First-principles data

Formula	Case	Functional	Remark	Stable charge with the Fermi level at the VBM of amorphous In3GaZn2O8 [e]	Stable charge with the Fermi level at the CBM of amorphous In3GaZn2O8 [e]
Ga on Hf's site near the interface of amorphous HfO2 on amorphous In3GaZn2O8	2.0 Å into the amorphous HfO2 from interface 2, at a site bonded to 7 O	TASK	one site in one model; shallow levels aren't counted	1	-1
oxygen interstitial close to the amorphous Al2O3/amorphous In3GaZn2O8 interface	2.6 Å into the amorphous In3GaZn2O8 from interface 2, bonded to 1 O + 1 Zn at charge +1, bonded to 1 Ga + 1 In + 1 Zn at charge -2	r2SCAN	one site in one model; shallow levels aren't counted; its depth differs with its charge	1	-2